Computed values

1. trigonal LaMgAuP₂ (space group No. 156), 197Au Mössbauer parameters: r²SCAN Au quadrupole splitting 1.47 mm/s, principal component of the electric field gradient at the gold site 13.9 ×10²¹ V/m², asymmetry parameter η of the Au EFG tensor 0.00
2. monoclinic Ga₂SeS₂ (space group No. 9): r²SCAN m* (hole polaron) 2.2 m₀
3. massicot (PbO), substitutional Pm impurity at the Pb site, under the most favorable growth conditions for the defect: r²SCAN+rVV10 with HSE06 band edges defect formation energy ΔH_D,q (q = +1, E_F = E_V) -0.55 eV
4. amorphous Sr₀.₈Dy₀.₂O₁.₁/GaN: r²SCAN with hybrid band edges (remark: a learned potential made the glass; 4f levels left out; this method missed its lab check) valence-edge offset (barrier for holes) 0.188 eV
5. monoclinic Sr₆ON₂F₃ (space group No. 12): HSE06 calculated lowest direct bandgap 1.37 eV
6. a-Zr₃₃.₃₃O₆₆.₆₇, substitutional Fe impurity at the Zr site, site average: HSE06 (remark: this method failed its lab check; a learned potential made the glass) transition level ε(0/-) measured from the VBM 1.05 eV, transition level ε(0/-) measured down from the CBM 4.16 eV, transition level ε(-/2-) measured from the VBM 3.34 eV, transition level ε(-/2-) measured down from the CBM 1.87 eV
7. La2Nb2Ge2N (space group I4/mmm): r²SCAN principal component of the electric field gradient at the lanthanum site -2.71 ×10²¹ V/m², asymmetry parameter η of the La EFG tensor 0.00, La quadrupolar coupling magnitude 13.5 MHz, position of the highest-frequency peak in the lanthanum NQR spectrum 2.89 MHz, asymmetry parameter η of the Nb EFG tensor 0.69
8. orthorhombic KZnNpSe₃ (space group No. 63): r²SCAN+rVV10 calculated E_g (with SOC) 0.65 eV
9. monoclinic HgCo₂Cl₆ (space group No. 15): r²SCAN+U+rVV10 principal component of the electric field gradient at the mercury site 20.5 ×10²¹ V/m², asymmetry parameter η of the Hg EFG tensor 0.51, Hg quadrupolar coupling magnitude 192 MHz, position of the highest-frequency peak in the mercury NQR spectrum 99.8 MHz
10. double perovskite Sr₂CoNbO₆ (space group No. 225), calculated at 600 K: r²SCAN+U four-phonon percentage of the total scattering rate of heat-carrying phonons 28, 100 × κ_C/(κ_P + κ_C) 19
11. WSi₂(110)/Si(111), Cl interstitial at the interface, incorporated dose: 1.95x10^14 at/cm2: r²SCAN (remark: another sort of site lies lower; the contact is strongly strained; a lone dopant may differ; an idealized interface; this method failed its lab check) energy of the interstitial configuration in the interior of silicon, measured from the primary interface site 2.08 eV, relative energy (Si site in the 2nd Si atomic layer vs. main interface site) -0.70 eV, energy of an interstitial at the interface relative to the main interface site 0.00 eV, E(interstitial in WSi₂ bulk) − E(main interface site) 9.38 eV, energy difference ΔE (Si site in the bulk-like region of WSi₂ minus main interfacial site) 4.39 eV
12. half-Heusler TaCoSn (space group F-43m): HSE06 + spin-orbit coupling S_undoped(900 K) with DOS scattering -702 uV/K
13. CuInW2O8 (space group C2/c), W on In's site, in the growth that favours it most: r²SCAN with HSE06 band edges defect formation energy with E_F halfway between the VBM and CBM 3.12 eV
14. orthorhombic DyCoC₂ (space group No. 38): r²SCAN CIELAB a* (+ red, − green) 4, b* value -7
15. PrBr₃(101̄0) (P6₃/m)/InSb(111)A (F4̄3m) heterojunction: r²SCAN+rVV10 with HSE06 band edges (remark: 4f levels left out) ΔE_v (film relative to the substrate) -3.71 eV, ΔE_c (film relative to the substrate) 0.54 eV
16. triclinic CsCr₄VSe₈ (space group No. 2): r²SCAN number of 4p electrons per selenium atom in filled states 4.7, centre of gravity of the occupied Se 4p states with respect to the top of the valence band -3.08 eV
17. orthorhombic LuNpON (space group No. 51): r²SCAN E_coh 6.37 eV per atom, density of states at the Fermi energy 0.18 per eV per atom, unrenormalised electronic heat capacity coefficient 1.72 mJ/(mol K²), density 10.95 g cm⁻³
18. anti-CdCl2-type Y₂C: vdW-DF-cx net magnetization 0.1 μB per atom
19. monoclinic BaSr₅ (space group No. 12): r²SCAN number of 5p electrons per barium atom in filled states 6.0, centroid of the occupied Ba 5p PDOS (E_F = 0) -14.64 eV
20. orthorhombic NiPt (space group No. 63): r²SCAN + spin-orbit coupling Ni orbital magnetic moment (spin quantization axis along c) 0.035 Bohr magnetons, m_orb(Ni) for M ∥ b 0.022 Bohr magnetons
21. triclinic CrTi₅(PO₄)₆ (space group No. 1): r²SCAN+U shifted to the HSE06 gap α_direct at λ = 589 nm 9.8 per μm
22. orthorhombic NiIr₃ (space group No. 65): r²SCAN D_sw 543 meV Å², exchange stiffness constant A_ex 8.6 pJ/m
23. triclinic Y₄Zr₃O₁₂ (space group No. 2), native Zr interstitial, under the most favorable growth conditions for the defect: r²SCAN with HSE06 band edges defect formation energy with E_F halfway between the VBM and CBM -0.65 eV
24. monoclinic Cs₆Br₅ (space group No. 12): r²SCAN+rVV10 conduction-band density-of-states effective mass 2.2 m₀, 300 K effective density of conduction-band states N_C 8.4e+19 cm⁻³, energy difference from the first conduction band to the next with the same spin 0.49 eV, effective hole mass 2.7 m₀, density-of-states mass m_d* for holes 2.5 m₀, N_V (300 K) 9.8e+19 cm⁻³